First-principles data

| Crystal | Space group | System | Functional | Remark | Result |
|---|---|---|---|---|---|
| gaseous GeMe3(CH2tBu) | - | name: trimethyl(neopentyl)germane | B2GP-PLYP-D3(BJ)//ωB97X-D3(BJ) | not checked against measurements | IP_vert 9.41 eV; adiabatic ionisation potential (AIP) 8.43 eV |
| V-on-W substitutional defect in freestanding 1L-WS2 (2H, biaxial strain ε = +4%) | - | - | rev-vdW-DF2 | not checked against measurements | charge-neutral formation energy with respect to bcc vanadium and bcc tungsten -0.20 eV |
| alpha-Al2O3 | R-3c, rhombohedral | complex of a N-for-O substitution and a vacant O site (N_O–Va_O), charge state -1 | r2SCAN meta-GGA | such values missed their lab check, which had only other elements | initial-state chemical shift of the Al 2p binding energy with respect to the defect-free host, averaged over 2 atoms located 1.5 Å from the center of the defect -0.97 eV; Al 2p initial-state CLS (binding-energy scale, perfect-crystal reference) of one atom at a distance of 2.2 Å from the defect centre -0.35 eV; Al 2p initial-state CLS (binding-energy scale, perfect-crystal reference) of one atom at a distance of 2.3 Å from the defect centre -1.01 eV; Al 2p initial-state CLS (binding-energy scale, perfect-crystal reference) of one atom at a distance of 2.8 Å from the defect centre -0.42 eV; Al 2p initial-state CLS (binding-energy scale, perfect-crystal reference) of one atom at a distance of 2.9 Å from the defect centre -0.89 eV |
| clean (0001) facet of Ru | - | reaction HfCl4 → HfCl3* + Cl* at a full inhibitor layer of benzenethiol (bound by PhSH → C6H5* + S* + ½ H2; 1.9 per nm²), less one molecule per cell,, at a gas pressure of 10 Pa, in a 1.57 nm² simulation cell | transition-state theory on r²SCAN+rVV10 | not checked against measurements; the product can fall back, so it assumes a further step that takes 1 s; with estimated vibrations | log10 of the net rate per site in s⁻¹ at 150 °C, ignoring competing reactions 2.2; log10 of the net rate per site in s⁻¹ at 250 °C, ignoring competing reactions 1.9; log10 of the net rate per site in s⁻¹ at 350 °C, ignoring competing reactions 1.7 |
| dipolar dissociation (DD) channel e⁻ + SnF2Br2 → F⁻ + [SnFBr2]⁺ + e⁻ (gas phase) | - | - | B2GP-PLYP-D3(BJ)//ωB97X-D3(BJ) | not checked against measurements | thermochemical onset at 0 K 9.82 eV |
| La,Gd-codoped polar orthorhombic (Pca2_1) Hf0.5Zr0.5O2 with La on 3.12% and Gd on 3.12% of the cation sites and compensating vacancies on 1.56% of the O sites | - | stress-free, one Hf15Zr15LaGdO63 SQS, monodomain, 1 = long axis, 3 = polarization direction with fluorite as the nonpolar reference | r²SCAN+rVV10 | not checked against measurements | 33 component of the piezoelectric stress tensor e -1.61 C m⁻²; 31 component of the piezoelectric stress tensor e -1.44 C m⁻²; 32 component of the piezoelectric stress tensor e -1.77 C m⁻²; 15 component of the piezoelectric stress tensor e -0.21 C m⁻²; 24 component of the piezoelectric stress tensor e 0.64 C m⁻² |
| CH3NH adsorbed on the (010) surface of NiSi with mixed Ni/Si termination (lattice parameters b < a < c) | - | - | rev-vdW-DF2 | - | nearest-neighbour N_ads–Si_surf distance 1.94 Å; C–H bond length in the adsorbate 1.10 Å; C–N bond length in the adsorbate 1.49 Å; N–H bond length in the adsorbate 1.03 Å |
| vacuum-separated Hf0.5Zr0.5O2 (001) slab containing 8 cation planes and constructed from the non-centrosymmetric orthorhombic structure (space group Pca2_1) | - | polar axis ∥ c, alternating Hf/Zr planes, 2 × (O → 2 F) per face per 26 Å², +/− faces from as-cut P | r²SCAN+rVV10 | not checked against measurements; the film left that phase as it relaxed, and what it became depends on the search | effective coordination number in cation layer 7, counted from the positively polarized surface 6.8; effective coordination number in cation layer 8, counted from the positively polarized surface 6.9 |